Computed values

an adlayer of CH3 on Al/Rh-terminated RhAl(110), 1.01 nm² cell
functional: r2SCAN+rVV10//rev-vdW-DF2
remark: not checked against measurements
coverage-averaged adsorption energy at 1.0/nm², per adsorbate, negative when stable: -1.90 eV
coverage-averaged adsorption energy at 3.0/nm², per adsorbate, negative when stable: -1.84 eV
coverage-averaged adsorption energy at 4.9/nm², per adsorbate, negative when stable: -1.82 eV
coverage-averaged adsorption energy at 5.9/nm², per adsorbate, negative when stable: -1.76 eV
coverage-averaged adsorption energy at 7.9/nm², per adsorbate, negative when stable: -1.67 eV
coverage-averaged adsorption energy at 8.9/nm², per adsorbate, negative when stable: -1.61 eV

CH3(ads) layer on HfSi(210) (Si-term., b < c < a), 1.07 nm² surface supercell
functional: r2SCAN+rVV10//rev-vdW-DF2
remark: not checked against measurements; at best metastable in rev-vdW-DF2; a forced packing, past saturation
coverage-averaged adsorption energy at 13.1/nm², per adsorbate, negative when stable: -1.00 eV

CH2CHCHCH2 overlayer on Mo(110), 1.12 nm² surface supercell
functional: RPBE//rev-vdW-DF2
remark: a forced packing, past saturation
coverage-averaged adsorption energy at 4.5/nm², per adsorbate, negative when stable: -0.20 eV

C6H6(ads) on tetragonal WSi2(112), Si termination, 1.24 nm² surface supercell
functional: optB88-vdW//rev-vdW-DF2
remark: not checked against measurements
coverage-averaged adsorption energy at 0.8/nm², per adsorbate, negative when stable: -0.99 eV
coverage-averaged adsorption energy at 1.6/nm², per adsorbate, negative when stable: -0.92 eV

AlCl overlayer on Co(0001), 0.85 nm² surface supercell
functional: optB88-vdW//rev-vdW-DF2
remark: not checked against measurements
coverage-averaged adsorption energy at 1.2/nm², per adsorbate, negative when stable: -2.61 eV
coverage-averaged adsorption energy at 5.9/nm², per adsorbate, negative when stable: -2.75 eV
coverage-averaged adsorption energy at 7.1/nm², per adsorbate, negative when stable: -2.77 eV
coverage-averaged adsorption energy at 8.2/nm², per adsorbate, negative when stable: -2.77 eV
coverage-averaged adsorption energy at 9.4/nm², per adsorbate, negative when stable: -2.75 eV
coverage-averaged adsorption energy at 10.6/nm², per adsorbate, negative when stable: -2.56 eV

an adlayer of AlCl on Rh(211), 1.07 nm² cell
functional: RPBE//rev-vdW-DF2
remark: not checked against measurements
coverage-averaged adsorption energy at 13.1/nm², per adsorbate, negative when stable: -2.39 eV

an adlayer of NH3 on Si/Ti-terminated C54-TiSi2(131) (axes a < b < c), 1.11 nm² cell
functional: RPBE//rev-vdW-DF2
remark: not checked against measurements; at best metastable in rev-vdW-DF2; a forced packing, past saturation
coverage-averaged adsorption energy at 7.2/nm², per adsorbate, negative when stable: -0.04 eV

AlCl adsorbed on Al/Ni-terminated NiAl(110), 0.94 nm² surface supercell
functional: optB88-vdW//rev-vdW-DF2
remark: not checked against measurements; lies above a mixture of thinner and denser layers in rev-vdW-DF2
coverage-averaged adsorption energy at 3.2/nm², per adsorbate, negative when stable: -2.30 eV
coverage-averaged adsorption energy at 4.3/nm², per adsorbate, negative when stable: -2.33 eV
coverage-averaged adsorption energy at 5.3/nm², per adsorbate, negative when stable: -2.33 eV

an adlayer of cod on Al-terminated θ-CuAl2(001), 1.83 nm² cell, cod: 1,5-cyclooctadiene
functional: optB88-vdW//rev-vdW-DF2
remark: not checked against measurements
coverage-averaged adsorption energy at 0.5/nm², per adsorbate, negative when stable: -1.35 eV
coverage-averaged adsorption energy at 1.1/nm², per adsorbate, negative when stable: -1.41 eV
coverage-averaged adsorption energy at 1.6/nm², per adsorbate, negative when stable: -1.45 eV
coverage-averaged adsorption energy at 2.2/nm², per adsorbate, negative when stable: -1.46 eV
coverage-averaged adsorption energy at 2.7/nm², per adsorbate, negative when stable: -1.48 eV
coverage-averaged adsorption energy at 3.3/nm², per adsorbate, negative when stable: -1.34 eV

an adlayer of cymene on Ru(10-11), 1.59 nm² cell, cymene: p-cymene
functional: rev-vdW-DF2
remark: not checked against measurements; at best metastable in rev-vdW-DF2; a forced packing, past saturation
coverage-averaged adsorption energy at 3.2/nm², per adsorbate, negative when stable: -0.27 eV
coverage-averaged adsorption energy at 3.8/nm², per adsorbate, negative when stable: 0.98 eV

an adlayer of vtms on Cu(111), 1.41 nm² cell, vtms: vinyltrimethylsilane, SiC5H12
functional: RPBE//rev-vdW-DF2
remark: not checked against measurements; at best metastable in rev-vdW-DF2
coverage-averaged adsorption energy at 2.8/nm², per adsorbate, negative when stable: 0.97 eV

adlayer of dmbd on Al-terminated RuAl(100), 1.07 nm² cell, dmbd: 2,3-dimethylbutadiene
functional: RPBE//rev-vdW-DF2
remark: not checked against measurements; a forced packing, past saturation
coverage-averaged adsorption energy at 3.7/nm², per adsorbate, negative when stable: 0.51 eV
coverage-averaged adsorption energy at 4.7/nm², per adsorbate, negative when stable: 1.25 eV

layer of surface-bound C6H6 on a (110) slab of tetragonal MoSi2 terminated by both Mo and Si atoms, 1.25 nm² surface supercell
functional: r2SCAN+rVV10//rev-vdW-DF2
remark: not checked against measurements
coverage-averaged adsorption energy at 0.8/nm², per adsorbate, negative when stable: -0.81 eV
coverage-averaged adsorption energy at 1.6/nm², per adsorbate, negative when stable: -0.79 eV
coverage-averaged adsorption energy at 2.4/nm², per adsorbate, negative when stable: -0.75 eV
coverage-averaged adsorption energy at 3.2/nm², per adsorbate, negative when stable: -0.72 eV

an adlayer of N(CH3)3 on Al-terminated γ-TiAl(110), 1.37 nm² cell
functional: RPBE//rev-vdW-DF2
remark: not checked against measurements
coverage-averaged adsorption energy at 0.7/nm², per adsorbate, negative when stable: -0.32 eV
coverage-averaged adsorption energy at 1.5/nm², per adsorbate, negative when stable: -0.25 eV
coverage-averaged adsorption energy at 2.2/nm², per adsorbate, negative when stable: -0.07 eV
coverage-averaged adsorption energy at 2.9/nm², per adsorbate, negative when stable: 0.12 eV

adsorbate layer of CO on Al3Ti(110) with Al termination, 1.4 nm² surface supercell
functional: rev-vdW-DF2
remark: not checked against measurements
coverage-averaged adsorption energy at 0.7/nm², per adsorbate, negative when stable: -1.27 eV
coverage-averaged adsorption energy at 2.1/nm², per adsorbate, negative when stable: -1.20 eV
coverage-averaged adsorption energy at 4.3/nm², per adsorbate, negative when stable: -1.08 eV

an adlayer of C2H4 on Si-terminated MnP-type RhSi(011) (axes b < a < c), 1.58 nm² cell
functional: RPBE//rev-vdW-DF2
remark: not checked against measurements; lies above a mixture of thinner and denser layers in rev-vdW-DF2
coverage-averaged adsorption energy at 1.9/nm², per adsorbate, negative when stable: -0.44 eV
coverage-averaged adsorption energy at 2.5/nm², per adsorbate, negative when stable: -0.29 eV
coverage-averaged adsorption energy at 3.8/nm², per adsorbate, negative when stable: -0.20 eV

an adlayer of C6H6 on W(110), 1.78 nm² cell
functional: optB88-vdW//rev-vdW-DF2
remark: not checked against measurements; a forced packing, past saturation
coverage-averaged adsorption energy at 3.9/nm², per adsorbate, negative when stable: -0.84 eV

adsorbate layer of CH3 on CoSi2(111) with Si termination, 1.12 nm² surface supercell
functional: rev-vdW-DF2
remark: not checked against measurements; the surface itself rearranges; at best metastable in rev-vdW-DF2; a forced packing, past saturation
coverage-averaged adsorption energy at 13.5/nm², per adsorbate, negative when stable: -1.19 eV

an adlayer of CO on Ni-terminated δ-Ni2Si(100) (axes b < a < c), 1.05 nm² cell
functional: RPBE//rev-vdW-DF2
remark: not checked against measurements
coverage-averaged adsorption energy at 1.0/nm², per adsorbate, negative when stable: -1.50 eV
coverage-averaged adsorption energy at 3.8/nm², per adsorbate, negative when stable: -1.51 eV
coverage-averaged adsorption energy at 5.7/nm², per adsorbate, negative when stable: -1.37 eV
coverage-averaged adsorption energy at 7.6/nm², per adsorbate, negative when stable: -1.29 eV
coverage-averaged adsorption energy at 8.6/nm², per adsorbate, negative when stable: -1.09 eV
coverage-averaged adsorption energy at 9.6/nm², per adsorbate, negative when stable: -0.93 eV

NH3 adsorbed on N/Ti-terminated TiN(100), 1.07 nm² surface supercell
functional: optB88-vdW//rev-vdW-DF2
remark: not checked against measurements
coverage-averaged adsorption energy at 0.9/nm², per adsorbate, negative when stable: -0.89 eV
coverage-averaged adsorption energy at 3.7/nm², per adsorbate, negative when stable: -0.83 eV
coverage-averaged adsorption energy at 5.6/nm², per adsorbate, negative when stable: -0.81 eV
coverage-averaged adsorption energy at 7.5/nm², per adsorbate, negative when stable: -0.73 eV
coverage-averaged adsorption energy at 11.2/nm², per adsorbate, negative when stable: -0.52 eV

adsorbate layer of CO on Al3Ta(110) with Al termination, 1.4 nm² surface supercell
functional: RPBE//rev-vdW-DF2
remark: not checked against measurements; at best metastable in rev-vdW-DF2
coverage-averaged adsorption energy at 13.6/nm², per adsorbate, negative when stable: -0.06 eV

adsorbate layer of PF3 on Mo5Si3(110) with Si termination, 1.01 nm² surface supercell
functional: RPBE//rev-vdW-DF2
remark: not checked against measurements; at best metastable in rev-vdW-DF2; a forced packing, past saturation
coverage-averaged adsorption energy at 6.0/nm², per adsorbate, negative when stable: 0.57 eV

CH3 overlayer on Ir(111), 1.03 nm² surface supercell
functional: optB88-vdW//rev-vdW-DF2
remark: the surface itself rearranges; a forced packing, past saturation
coverage-averaged adsorption energy at 12.6/nm², per adsorbate, negative when stable: -1.23 eV

an adlayer of cod on Si-terminated IrSi(011) (axes b < a < c), 1.57 nm² cell, cod: 1,5-cyclooctadiene
functional: rev-vdW-DF2
remark: not checked against measurements; at best metastable in rev-vdW-DF2; a forced packing, past saturation
coverage-averaged adsorption energy at 5.1/nm², per adsorbate, negative when stable: 1.57 eV